Formula	Space group	Case	Theory	Remark	Result
sinoite (disilicon dinitride oxide)	-	Sn substitutional on Si, charge -1, spin 1/2, about C1 symmetry, nucleus: O with 1 Si at 1.62 Å and 1 Sn at 2.02 Å, 2.02 Å from the atom with the most spin	DD-PBE0 on HSE06 geometries	this charge is never the stable one	¹⁷O isotropic hyperfine coupling constant -141 MHz; electron–nuclear dipolar coupling constant T for ¹⁷O (A∥ = A_iso + 2T) -30.5 MHz; quadrupolar coupling constant χ of oxygen-17 3.74 MHz; local spin population from Voronoi analysis 0.193 electrons
α-quartz SiO2	P3221	C on Si's site next to a vacancy of O, charge -1, spin 1/2, about C1 symmetry, nucleus: O with 1 C at 1.38 Å and 1 Si at 1.64 Å, 1.38 Å from the atom with the most spin	r2SCAN on HSE06 geometries	in a test radical the isotropic part was over 25% off the all-electron value	¹⁷O isotropic hyperfine coupling constant -33.8 MHz; electron–nuclear dipolar coupling constant T for ¹⁷O (A∥ = A_iso + 2T) -12.4 MHz
ordered Hf₀.₅Zr₀.₅O₂	Pc, #7	Cu substitutional on Hf, polar orthorhombic phase, Hf and Zr in alternate (001) planes, charge -1, spin 1, about C1 symmetry, nucleus: O with 2 Zr at 2.07 to 2.17 Å and 1 Hf at 2.15 Å, 2.44 Å from the atom with the most spin	HSE06	-	¹⁷O isotropic hyperfine coupling constant -6.09 MHz; electron–nuclear dipolar coupling constant T for ¹⁷O (A∥ = A_iso + 2T) -3.72 MHz; quadrupolar coupling constant χ of oxygen-17 -1.70 MHz; asymmetry parameter of the electric-field-gradient (EFG) tensor 0.44; local spin population from Voronoi analysis 0.041 electrons; PAW-sphere s spin population of the atom 0.002 electrons
baddeleyite-type hafnium oxide	-	C substitutional on O next to interstitial F, charge 0, spin 1/2, on the O site with 3 Hf at a mean 2.08 Å, about C1 symmetry, nucleus: O with 3 Hf at 2.02 to 2.11 Å, 2.69 Å from the atom with the most spin	PBEsol on HSE06 geometries	a lower, rearranged state exists	¹⁷O isotropic hyperfine coupling constant -7.73 MHz; electron–nuclear dipolar coupling constant T for ¹⁷O (A∥ = A_iso + 2T) -2.96 MHz; quadrupolar coupling constant χ of oxygen-17 1.01 MHz; local spin population from Voronoi analysis 0.019 electrons
corundum (alumina)	-	N substitutional on O next to interstitial H, charge -1, spin 1/2, about C1 symmetry, nucleus: O with 4 Al at 1.83 to 2.00 Å and 1 H at 2.02 Å, 2.02 Å from the atom with the most spin	DD-PBE0 on HSE06 geometries	this charge is never the stable one	¹⁷O isotropic hyperfine coupling constant -42.0 MHz; electron–nuclear dipolar coupling constant T for ¹⁷O (A∥ = A_iso + 2T) -9.99 MHz; quadrupolar coupling constant χ of oxygen-17 1.95 MHz; local spin population from Voronoi analysis 0.054 electrons
rutile (titanium dioxide)	-	Al substitutional on Ti next to an O vacancy defect, charge +2, spin 1/2, about C1 symmetry, nucleus: O with 1 Al at 1.92 Å and 2 Ti at 2.18 to 2.20 Å, with the most spin	r2SCAN on HSE06 geometries	in a test radical the isotropic part was over 25% off the all-electron value	¹⁷O isotropic hyperfine coupling constant -102 MHz; electron–nuclear dipolar coupling constant T for ¹⁷O (A∥ = A_iso + 2T) -122 MHz
monoclinic ZrO2	P21/c	Fe on Zr's site, charge +1, spin 5/2, about C1 symmetry, nucleus: O with 1 Fe at 1.80 Å and 2 Zr at 2.17 to 2.21 Å, 1.8 Å from the atom with the most spin	HSE06	-	¹⁷O isotropic hyperfine coupling constant -6.09 MHz; electron–nuclear dipolar coupling constant T for ¹⁷O (A∥ = A_iso + 2T) -4.05 MHz; quadrupolar coupling constant χ of oxygen-17 -5.08 MHz; asymmetry parameter of the electric-field-gradient (EFG) tensor 0.24; local spin population from Voronoi analysis 0.124 electrons; PAW-sphere s spin population of the atom 0.004 electrons
hexagonal lanthanum oxide	P-3m1, #164	interstitial H next to a native O interstitial, charge 0, spin 1/2, about Cs symmetry, nucleus: O with 4 La at 2.35 to 2.50 Å, 2.7 Å from the atom with the most spin	r2SCAN on HSE06 geometries	this charge is never the stable one; in a test radical the isotropic part was over 25% off the all-electron value	¹⁷O isotropic hyperfine coupling constant -3.42 MHz; electron–nuclear dipolar coupling constant T for ¹⁷O (A∥ = A_iso + 2T) -3.40 MHz
zinc oxide	-	N substitutional on O next to a Zn vacancy defect, charge -2, spin 1/2, about Cs symmetry, nucleus: O with 4 Zn at 1.95 to 1.99 Å, 3.26 Å from the atom with the most spin, mean of 2 alike	HSE06	-	¹⁷O isotropic hyperfine coupling constant 2.42 MHz; electron–nuclear dipolar coupling constant T for ¹⁷O (A∥ = A_iso + 2T) -0.16 MHz; quadrupolar coupling constant χ of oxygen-17 0.51 MHz; asymmetry parameter of the electric-field-gradient (EFG) tensor 0.89; local spin population from Voronoi analysis -0.002 electrons; spin-up minus spin-down p occupation in the atom's PAW sphere -0.001 electrons
rutile tin dioxide	P4₂/mnm, #136	Sn vacancy defect, charge -2, spin 1, about Ci symmetry, nucleus: O with 3 Sn at 2.07 to 2.08 Å, 2.63 Å from the atom with the most spin, mean of 2 alike	HSE06	this charge is never the stable one	¹⁷O isotropic hyperfine coupling constant -6.03 MHz; electron–nuclear dipolar coupling constant T for ¹⁷O (A∥ = A_iso + 2T) -5.48 MHz; quadrupolar coupling constant χ of oxygen-17 5.87 MHz; asymmetry parameter of the electric-field-gradient (EFG) tensor 0.12; local spin population from Voronoi analysis 0.058 electrons; PAW-sphere s spin population of the atom 0.002 electrons
zircon-type hafnium silicate	-	Si vacancy defect, charge 0, spin 1, about C1 symmetry, nucleus: O with 1 O at 1.21 Å and 2 Hf at 2.39 to 2.64 Å, 1.21 Å from the atom with the most spin	HSE06	a lower, rearranged state exists; the state is in doubt	¹⁷O isotropic hyperfine coupling constant -32.2 MHz; electron–nuclear dipolar coupling constant T for ¹⁷O (A∥ = A_iso + 2T) 35.5 MHz; quadrupolar coupling constant χ of oxygen-17 -10.6 MHz; asymmetry parameter of the electric-field-gradient (EFG) tensor 0.24; local spin population from Voronoi analysis 0.765 electrons; PAW-sphere s spin population of the atom 0.012 electrons
bixbyite indium oxide	-	Ni substitutional on In, charge 0, spin 1/2, on the In site with 6 O at a mean 2.18 Å, about Ci symmetry, nucleus: O with 3 In at 2.11 to 2.17 Å and 1 Ni at 2.18 Å, 2.18 Å from the atom with the most spin, mean of 2 alike	HSE06	-	¹⁷O isotropic hyperfine coupling constant -48.4 MHz; electron–nuclear dipolar coupling constant T for ¹⁷O (A∥ = A_iso + 2T) -12.5 MHz; quadrupolar coupling constant χ of oxygen-17 1.28 MHz; asymmetry parameter of the electric-field-gradient (EFG) tensor 0.67; local spin population from Voronoi analysis 0.073 electrons; PAW-sphere s spin population of the atom 0.006 electrons